crystal; space group; case; functional; remark; isotropic ⁶⁹Ga hyperfine coupling a [MHz]; axial ⁶⁹Ga hyperfine coupling b (A∥ = a + 2b) [MHz]
wurtzite GaN; P63mc; interstitial Ni, charge +2, spin 1, about C3v symmetry, nucleus: Ga with 4 N at 1.93 to 2.01 Å, 3.93 Å from the atom with the most spin, mean of 3 alike; DD-PBE0 on HSE06 geometries; the isotropic part lacks core polarization; 7.25; 1.70